Simulation summary

rVV10 predicts that SrPb2I2Br4 (space group Pm) has a formation energy referenced to the R-3m phases of SrPb2Br6 and SrPb2I6 of 13.75 meV/atom. HSE gives ordered SrPb2I5.5Br0.5 (space group Pm, monoclinic) (remark: doubtful: it includes the strain energy of another functional's geometry) a formation energy referenced to the R-3m phases of SrPb2Br6 and SrPb2I6 of -8.107 meV/atom.